First-principles data

WC run on LiBSe2 [I-42d], pressurized to 3 GPa finished: calculated lowest direct bandgap = 1.737 eV